First-principles data

Formula	System	Functional	Remark	log10 of net reaction events per site per second at 150 °C, disregarding competing reactions	log10 of net reaction events per site per second at 250 °C, disregarding competing reactions	log10 of net reaction events per site per second at 350 °C, disregarding competing reactions
a-SiO2 slab with 4.1 surface OH per nm²	reaction O-H* + Ru(C6H6)(chd) → O-Ru(C6H6)(chd·H)* (Ru(C6H6)(chd) = (benzene)(1,3-cyclohexadiene)ruthenium) at a full inhibitor layer of acetic acid (bound by AcOH + OH* → C2H3O2* + H2O; 3.4 per nm²), A = 1.45 nm², P = 10 Pa	transition-state theory on HSE06-D3(BJ)//r2SCAN+rVV10	not checked against measurements; a spectator ligand has slipped on or left its metal; one patch of a glass that a learned potential made; the product can fall back, so it assumes a further step that takes 1 s; the slab has a lower form; with estimated vibrations	-27.5	-23.5	-22.1